At the PET-OMat-S (machine-learned potential) level, a neutral Ge vacancy (site 6 of 9) in Ge9Si (space group Cm) (30-atom cell, Si-rich) shows a formation energy E_f of 2.4 eV.
According to MACE-MPA-0 (machine-learned potential), triclinic Cs2Li2SiO4 (space group No. 2) has a volume per atom of 17 Å3/atom.
According to PBE, AlB2-type LuSi2(11-20) surface (10.2 Å slab) has an average nearest-neighbor distance of 2.543 angstrom, a z_max − z_min of the slab's atomic positions of 8.216 angstrom and a smallest interatomic separation of 2.328 angstrom.
At the PBE level, L12 Fe3Pt(111) surface (space group No. 221) (4.3 Å slab) shows an average DOS within approximately ±0.2 eV of the Fermi level of 1.219 states/eV per atom, a DOS spin polarization near EF of -62.14 % and a largest atomic spin magnetic moment of 2.899 μ_B.
At the r2SCAN level, the neutral Va_Mg defect (site 1 of 3) in trigonal MgZnO2 (space group No. 156) (calculated in a cell of 48 atoms) shows an average outward displacement of the defect's nearest neighbors of 0.135 angstrom and a maximum host-atom displacement Δr_max of 0.165 angstrom.
At the PBEsol level, the neutral Va_Te defect in trigonal CdMg3S3Te (space group No. 156) (calculated in a cell of 32 atoms) shows a computed maximum bandgap in the neighbourhood of the Fermi energy of 0.720 eV and a computed energy of the lowest unoccupied state relative to the highest occupied state of 0.720 eV.
According to PBE, the neutral Va_Mg defect in tetragonal CdMgZn2Se4 (space group No. 111) (calculated in a cell of 32 atoms) (remark: doubtful: the moment doesn't fit the electron count, so bands are partly filled on this k-mesh) has a total spin magnetic moment of the cell of 0.886 μ_B and a largest atomic spin magnetic moment of 0.100 μ_B.
According to PBE, ZrTaO4 (space group I41md) has an average DOS within approximately ±0.4 eV of the Fermi level of 0.437 states/eV per atom.